Simulation summary

r²SCAN+rVV10 predicts that a freestanding HfO2 membrane with (101) faces and 8 cation layers, derived from the polar oIII polymorph (Pca2_1) (polar c axis, coverage of 4 H2O per 36 Å² on each face) (remark: not checked against measurements; the bare film is only metastable; it may have no barrier to the lower form; some molecules are loosely bound and turn easily; sensitive to the arrangement of H; only metastable) has an ionization energy shift with respect to the bare film (referenced to the bulk band edge, average of both faces) of -0.62 eV.

one-shot HSE06 on r²SCAN+rVV10 orbitals and geometries gives a freestanding ZrO2 membrane with (011) faces and 8 cation layers, derived from the polar oIII polymorph (Pca2_1) (polarization along c, 2 F⁻ adsorbed on the positive surface and 2 O replaced by F on the negative surface per 38 Å² cell) (remark: not checked against measurements; the bare film is only metastable; it may have no barrier to the lower form; only metastable) an ionization energy shift with respect to the bare film (referenced to the bulk band edge, average of both faces) of -0.05 eV.